O vacancy–La complex (2 La in place of 2 neighbouring Hf) near the interface between monoclinic HfO2(001) and amorphous SiO2, 0.2 Å inside the m-HfO2 layer, measured from interface 1 by HISS (remark: one site in one model; the defect moves or rebonds away from this site; a hybrid's energy for a metal is a doubtful reference; not checked against measurements) → passivation reaction energy (negative if exothermic) exchanging atoms with double hcp La and hcp Hf (Fermi level at mid-gap of monoclinic HfO2) 4.36 eV